Calculated properties

Within DD-r²SCAN, O-site C (C(O)) in hexagonal lanthanum(III) oxide (in its lowest form at each charge) (remark: not checked against measurements) is found to have a relaxation volume in charge state 0 of 8.1 Å^3.

Ce-alloyed polar Pca2₁ Hf0.5Zr0.5O2 with Ce on 6.25% of cation sites ((001) film at 0% biaxial strain, one quasi-random Hf15Zr15Ce2O64 cell) was studied in DFT-LDA (remark: not checked against measurements), where its a-axis length equals 5.215 Å, its b-axis length equals 5.025 Å and its cell length c equals 5.043 Å.

Within RPA+rSE@PBEsol//r²SCAN+rVV10, amorphous SiO2 with 2.1 OSiMe3 and 2.1 OH per nm², with adsorbed SiCl4 (coverage 0.69 per nm², intact) (remark: not checked against measurements; one small patch, and a learned potential made the glass) is found to have an E_slab+ads − E_slab − E_ads,free of -0.44 eV.

an isolated pair of neutral B and Na atoms (lowest electronic state found, spin-unrestricted) was studied in scalar-relativistic r²SCAN, where its ⟨S**2⟩ at r = 1.2 Å equals 2.03, its ⟨S**2⟩ at r = 1.3 Å equals 2.03, its ⟨S**2⟩ at r = 1.4 Å equals 2.03, its ⟨S**2⟩ at r = 1.5 Å equals 2.03, its ⟨S**2⟩ at r = 1.6 Å equals 2.02 and its ⟨S**2⟩ at r = 1.8 Å equals 2.01.

Within ωB97M-V//ωB97X-D3(BJ), the gas-phase insertion Si(CH3)3(N(CH3)2) + SiF2 → CH3N(CH3)Si(CH3)2SiF2CH3 is found to have an Eckart tunnelling correction κ for the highest-energy TS at 100 °C of 1.1, an Eckart tunnelling correction κ for the highest-energy TS at 200 °C of 1.1, an Eckart tunnelling correction κ for the highest-energy TS at 300 °C of 1 and an Eckart tunnelling correction κ for the highest-energy TS at 400 °C of 1.

A Zn atom (neighbours O at 1.93, 1.96, 1.96 and 2.01 Å; nearest metal In at 2.98 Å; 2.66 Å from the defect) at interstitial H (charge 0; as H on metal; nearest metals In at 2.4 Å, Zn at 2.7 Å, Zn at 2.8 Å, Zn at 3.0 Å and In at 3.1 Å) in amorphous InGaZnO_x (In/Ga/Zn molar ratio 3/1/2) was studied in r2SCAN meta-GGA (remark: a learned potential made the glass; the structure isn't a minimum in HSE06; the isotropic part lacks core polarization; this form is never the stable one in HSE06), where its ⁶⁷Zn Fermi contact coupling constant equals -7.4 MHz, its ⁶⁷Zn hyperfine coupling Axx (smallest-magnitude principal value) equals -6.6 MHz, its intermediate-magnitude principal value of the ⁶⁷Zn hyperfine tensor equals -7.4 MHz and its principal value of A(⁶⁷Zn) with the largest magnitude equals -8.1 MHz.

Within rev-vdW-DF2, Pd grown pseudomorphically on Ir(111) (remark: the same calculation in r2SCAN+rVV10 missed its lab check on wetting) is found to have a formation energy per atom of monolayer 1 relative to the unstrained bulk metal (negative = wetting) of -0.33 eV, a formation energy per atom of monolayer 2 relative to the unstrained bulk metal of -0.06 eV, a formation energy per atom of monolayer 3 relative to the unstrained bulk metal of 0.04 eV, a Δγ for the first monolayer, bulk-metal reference of -0.82 J m⁻², a cohesive energy per atom of the first monolayer on the substrate, including film–substrate bonding, vs. free atoms (positive = bound) of 4.35 eV and an energy per atom for the first ML to go subsurface, under the outermost substrate layer of 0.56 eV.

Within HSE06 at r²SCAN's lattice, a complex of O-site C and the H interstitial (C(O)–H(i)) in hafnium zirconate (HfZrO4) [Pc, No. 7] (polar orthorhombic phase, Hf and Zr in alternate (001) planes, charge -3, at a 4-fold site of O, C1 symmetry, local vibrational mode: the 3rd highest of 4) (remark: the structure may be metastable in r2SCAN) is found to have a harmonic vibrational frequency of 1082 1/cm.

CN adsorbed on Si-terminated ZrSi2(021) (axes c < a < b) was studied in rev-vdW-DF2, where its q_Bader(ads) equals -1.08 e, its ΔΦ upon adsorption (1 adsorbate per 0.92 nm²) equals 0.22 eV and its highest-frequency harmonic mode of the adsorbate equals 1952 1/cm.

Si2H6* + F* → SiH3SiH2* + HF* on Si-terminated C54-TiSi2(111) was studied in rev-vdW-DF2 (remark: this method missed its lab check), where its activation energy relative to the separately adsorbed reactants equals 1.66 eV.

the product-side complex on the gas-phase ligand-exchange pathway from B(CH3)3 + AlCl3 to BCl(CH3)2 + Al(CH3)Cl2 (singlet) was studied in PW6B95-D3(BJ)//ωB97X-D3(BJ) (remark: not checked against measurements), where its ΔH_298 with respect to the isolated reactants equals -4.2 kJ mol⁻¹.

Within rev-vdW-DF2, MeCN adsorbed on bare Cu(111) (coverage 1.14 per nm², intact) (remark: the same calculation in r2SCAN+rVV10 missed its lab check) is found to have an E_slab+ads − E_slab − E_ads,free of -0.48 eV.